DFT results

Q: What does LDA give for ordered SnS$_{0.5}$Te$_{1.5}$ (space group Cm, No. 8) (remark: doubtful: it relaxed to a cell whose proportions differ from the given one's by over 8%)?
A: The volume is 30.2 Å³/atom.

Measurements on MgGeP2 (sphalerite, F-43m) find a band gap of 2.0 eV.
Q: What does r2SCANh give for chalcopyrite magnesium germanium phosphide?
A: The computed band gap is 2.20 eV.

Q: What does HSE06 give for Ga$_{2}$S$_{2}$Se (space group Cc, No. 9) (ε$_{biax}$ = -3% in the (001) plane, all other strains zero)?
A: The mean distance to the nearest neighbour is 2.264 Å, the shortest distance from Ga to its first shell of neighbours is 2.198 Å and the longest distance from Ga to its first shell of neighbours is 2.431 Å.

Task: estimate the HSE06 result for ZnAl6SnN8 (space group P-42m).
Answer: computed band gap 3.24 eV

Task: estimate the r2SCAN result for Cu3Au-type Cu$_{3}$Pt (remark: without LO-TO splitting).
Answer: highest zone-center phonon 236 cm-1

Q: What does PBEsol give for K2InBiI5Br (space group P1)?
A: The electron effective mass is 0.38 m_e.

Task: estimate the r2SCAN+SOC result for Sc$_{3}$Pt$_{2}$Al (space group Immm, No. 71) (-2% isotropic strain within the (001) plane).
Answer: volume 18.5 Å³/atom

Q: What does MACE-MPA-0+D3(BJ) (machine-learned potential) give for BaSiSe$_{3}$ (space group C2/m, No. 12)?
A: The volume is 29.0 Å³/atom.